First-principles data

WCs2OBr3Cl2 (Fmm2); PBEsol; excess enthalpy over a mechanical mixture of I4mm Cs2WOBr5 and I4mm Cs2WOCl5 3.320 meV atom⁻¹
WCs2OBr2Cl3 (Fmm2); r2SCAN; excess enthalpy over a mechanical mixture of I4mm Cs2WOBr5 and I4mm Cs2WOCl5 0.978 meV atom⁻¹